First-principles data

When the aqueous cleavage of the Si-O bond of Si(SiH3)3-OH (a cluster model of silicon) by water (helped by H3PO4) (3 more waters included explicitly, 1 mol dm⁻³ etchant, proceeds directly with no adduct) is calculated with PBE0-D3(BJ)/SMD//B3LYP-D4 (remark: this method missed its lab check), the complexation free energy at 25 °C (reactant complex minus separated reactants) is 9.6 kJ/mol, the free-energy barrier from the separated reactants for forming one Si–O bond and cleaving another Si–O bond with 2 hydrogen transfers at 25 °C is 77.5 kJ/mol and the G_rel of the product complex (25 °C, reference: infinitely separated reactants) is 11.9 kJ/mol.
We ran PBE0-D3(BJ)/SMD//B3LYP-D4 on the aqueous cleavage of the Si-N bond of Si(OH)3-NH2 (a cluster model of silicon nitride) by HF2⁻ (2 further explicit waters, etchant at 1 mol/L, associative path) (remark: this method missed its lab check) and found that its complexation free energy at 25 °C (reactant complex minus separated reactants) is 6.6 kJ/mol, its ΔG‡(TS1) vs. separated reactants (Si–F formation, 25 °C) is 39.5 kJ/mol, its G(adduct intermediate) − G(separated reactants) at 25 °C is -20.8 kJ/mol, its Gibbs energy of the Si–N cleavage transition state (TS2) at 25 °C measured from the reactants at infinite separation is -7.5 kJ/mol and its G_rel of the product complex (25 °C, reference: infinitely separated reactants) is -39.1 kJ/mol.
When the aqueous cleavage of the Ga-O bond of Ga(OH)2(H2O)-OGa(OH)2(H2O) (a cluster model of Ga2O3) by HF2⁻ (3 further explicit waters, etchant at 1 mol/L, a path on which the metal first binds the new group) is calculated with LC-ωPBE-D3(BJ)/SMD//B3LYP-D4 (remark: this method missed its lab check; includes the metal's uptake of water; the metal may hold too few waters; forms with a further bridge, which can be much lower, were left out), the complexation free energy at 25 °C (reactant complex minus separated reactants) is 7.0 kJ/mol, the ΔG‡(TS1) vs. separated reactants (Ga–F formation, 25 °C) is 16.4 kJ/mol and the Gibbs free energy at 25 °C of intermediate Int1 (after the metal binds a new ligand other than water, before bond cleavage) referenced to the infinitely separated reactants is -12.2 kJ/mol.
We ran ωB97M-V/C-PCM//B3LYP-D4 on the cleavage of the Si-N bond in Si(NH₂)₂(OH)-NH₂ (Si3N4 cluster model) by aqueous HF in the presence of HCl (associative mechanism, 3 additional explicit waters, preformed etchant complex at 1 mol/L) (remark: this method missed its lab check) and found that its complexation free energy at 25 °C (reactant complex minus separated reactants) is -39.8 kJ/mol, its ΔG‡(TS1) vs. separated reactants (Si–O formation, 25 °C) is -34.5 kJ/mol, its relative free energy ΔG of the adduct IM1 at 25 °C (separated reactants taken as zero) is -67.6 kJ/mol, its relative Gibbs energy of TS2 (2 H transfers, 25 °C, separated reactants = 0) is -47.2 kJ/mol, its ΔG of the second intermediate vs. separated reactants (adduct, 25 °C) is -103.4 kJ/mol and its G_rel of the 3rd TS (2 H transfers, T = 25 °C, separated reactants as reference) is -81.9 kJ/mol.
We ran r2SCAN-D4/SMD//B3LYP-D4 on the aqueous cleavage of the B-O bond of [BF3-OSiH3]⁻ (a cluster model of borosilicate glass) by water (helped by H3PO4) (3 more waters included explicitly, 1 mol dm⁻³ etchant, proceeds directly with no adduct) (remark: this method missed its lab check) and found that its complexation free energy at 25 °C (reactant complex minus separated reactants) is 5.4 kJ/mol, its Gibbs free energy of the TS relative to separated reactants, B-O formation with B-O cleavage and H transfer, at 25 °C is 118.4 kJ/mol and its G_rel of the product complex (25 °C, reference: infinitely separated reactants) is 12.1 kJ/mol.
When aqueous Si-Ge scission with HF as the etching species (Si(GeH₃)(OH)₂-GeH₃ cluster for SiGe) (no further explicit solvent waters, etchant at 1 M, direct pathway, no adduct) is calculated with ωB97M-V/C-PCM//B3LYP-D4 (remark: this method missed its lab check), the complexation free energy at 25 °C (reactant complex minus separated reactants) is 6.2 kJ/mol, the Gibbs free energy of the transition state (Si–F formation, Si–Ge cleavage and H transfer) relative to the separated reactants at 25 °C is 164.1 kJ/mol and the G_rel of the product complex (25 °C, reference: infinitely separated reactants) is -114.5 kJ/mol.
We ran LC-ωPBE-D3(BJ)/SMD//B3LYP-D4 on the aqueous cleavage of the Cd-Se bond of Cd(OH)(H2O)2-SeH (a cluster model of CdSe) by HF (3 further explicit waters, etchant at 1 mol/L, a path on which the metal first binds the new group) (remark: this method missed its lab check; includes the metal's uptake of water; the metal may hold too few waters) and found that its complexation free energy at 25 °C (reactant complex minus separated reactants) is -41.3 kJ/mol, its ΔG‡(TS1) vs. separated reactants (Cd–F formation, 25 °C) is -28.0 kJ/mol, its Gibbs free energy of the intermediate (bond intact, new non-water ligand on the metal) relative to the separated reactants at 25 °C is -41.2 kJ/mol, its Gibbs energy of TS II relative to the separated reactants, Cd–O bond formation and Cd–Se bond cleavage, 25 °C is 23.8 kJ/mol and its G_rel of the product complex (25 °C, reference: infinitely separated reactants) is 8.5 kJ/mol.
We ran LC-ωPBE-D3(BJ)/SMD//B3LYP-D4 on the aqueous cleavage of the B-O bond of B(OH)2-OSi(OH)3 (a cluster model of borosilicate glass) by F⁻ (6 further explicit waters, etchant at 1 mol/L, associative path) (remark: this method missed its lab check) and found that its complexation free energy at 25 °C (reactant complex minus separated reactants) is 4.5 kJ/mol, its ΔG‡(TS1) vs. separated reactants (B–F formation, 25 °C) is 32.7 kJ/mol, its G(adduct intermediate) − G(separated reactants) at 25 °C is -3.3 kJ/mol, its Gibbs energy of the B–O cleavage transition state (TS2) at 25 °C measured from the reactants at infinite separation is 55.7 kJ/mol and its G_rel of the product complex (25 °C, reference: infinitely separated reactants) is 1.0 kJ/mol.